Calculated properties

At the optB88-vdW level, the (010) surface of SrLaIr2Ge4 in Amm2 (6.6 Å film) (remark: doubtful: it includes the strain energy of another functional's geometry) shows a surface energy σ of 1.31 J/m².

At the r2SCAN+D3(BJ)+SOC level, the (11-20) surface of CaPtP in P-6m2 (16.1 Å film) (remark: doubtful: it includes the strain energy of another functional's geometry) shows a surface energy σ of 1.53 J/m².

At the r2SCAN+SOC level, a (100)-oriented TlSe-type InGaSe₂ surface (8.1-Å-thick slab) (remark: doubtful: it includes the strain energy of another functional's geometry) shows a surface energy σ of 0.13 J/m².

According to r²SCAN, a (100)-oriented NaNiO₂ surface in Pmmn (11.2-Å-thick slab) (remark: doubtful: the cells may be in different spin or electronic states, so their differences needn't come from the stated change) has a surface energy σ of 1.79 J/m².

At the r2SCAN+D3(BJ) level, the (010) surface of Ca2Cu2Si in C2/c (11.0 Å film) shows a surface energy σ of 1.17 J/m².

According to MACE-MPA-0 (machine-learned potential), a (112̄0)-oriented VZrCN surface in R3̄m (4.6-Å-thick slab) has a surface energy σ of 2.40 J/m².

According to WC, a (110)-oriented TiIrZnGa surface in F4̄3m (12.9-Å-thick slab) (remark: doubtful: it includes the strain energy of another functional's geometry) has a surface energy σ of 1.69 J/m².

According to r²SCAN, a (110)-oriented Ca₅ZnIn₄ surface in P4/mmm (10.7-Å-thick slab) (remark: doubtful: the cells may differ in a second way, such as a distortion that only some of them made, so their differences needn't come from the stated change) has a surface energy σ of 0.69 J/m².